[AM05] Pb₂TiNbO₆ [P4/mmm]: electronic DOS in a window of about ±0.2 eV centered on the Fermi energy = 0.233 states/eV per atom
[PET-OMat-S (machine-learned potential)] TiNiAl₄ [Amm2], under +4.5% shear between [100] and [001]: strain energy Es = 8.222 meV per atom, τ = 3.959 GPa